At the r2SCAN+rVV10 level, C$_{2}$CdNiO$_{6}$ (space group #148) ((0001)-plane biaxial strain: +1%) shows a volume of 10 Å³ per atom.
According to PET-OMat-S (machine-learned potential), Cd$_{5}$MgS$_{4}$Se$_{2}$ (space group #8) has a volume of 27 Å³ per atom.
According to HSE06, Au$_{2}$GaMn (space group #225) (+1.2% uniaxial deformation along [110]) has a volume of 17 Å³ per atom.
According to r2SCAN-L, LiLuTe$_{2}$ (space group #166) has a volume of 28 Å³ per atom.